antiperovskite GaMn3C (AFM, alternating (111) planes) was studied in AM05, where its D(E) averaged from about 0.4 eV below to about 0.4 eV above EF equals 0.898 states/eV per atom and its maximum atom-resolved spin moment equals 1.484 μ_B. In the lab, GaMn3C (cubic perovskite type, Pm-3m) shows an ordered moment of 1.8 μB (for Mn, 4.2 K, antiferromagnetic state, neutron diffraction). Fe3Mn (space group P4/mmm) was studied in DFT-PBE, where its lattice constant a equals 4.021 Å, its lattice parameter c equals 2.802 Å, its ρ equals 8.153 g cm⁻³, its avg. NN distance rNN equals 2.451 Å, its smallest first-neighbour distance of iron equals 2.451 Å and its longest Fe bond length in the first coordination shell equals 2.451 Å. Within r2SCAN+rVV10, RuMoSi (space group P-62m) (remark: doubtful: the average over energy may be far from the value at the Fermi level itself, and can even change the other way) is found to have a D(E) averaged from about 0.2 eV below to about 0.2 eV above EF of 0.980 states/eV per atom. Within PBE+D3, lithium niobate-type ZnGeO3 ((0001) biaxial strain, ε = +1%) is found to have a volume per atom of 10.1 Å^3/atom. In3As2Sb (space group I-4m2) was studied in DFT (r2SCAN), where its enthalpy of formation equals -0.32 eV atom⁻¹. Within DFT-PBEsol, CuLiS (space group F-43m) (at 4 gigapascals) is found to have a calculated band gap of 1.15 eV. Measurements on CuLiS (phase not stated) find an optical gap of 2.5 eV (assuming forbidden direct transition, sputtered film, optical transmission and reflection). Within optB88-vdW, InAlAsBi (space group P3m1) (remark: doubtful) is found to have a polycrystalline shear modulus in the Voigt-Reuss-Hill approximation of 20.62 GPa, a VRH Young's modulus of 53.22 GPa, a C11 of 71.42 GPa, a C12 of 34.04 GPa, a C13 of 19.89 GPa and a C33 of 91.30 GPa. Within hybrid DFT (HSE06), SiC7 (space group P-43m) ((001) in-plane biaxial strain of +2.4%, no out-of-plane cell relaxation) is found to have a calculated direct gap Eg,dir of 3.578 eV.